- α-As₂Te₃ (space group C2/m), Bi_As, 4i site, CN = 3 (Te), mean d = 2.67 Å: DD-RSH-CAM (remark: this method missed its lab check) only stable charge 0.00 e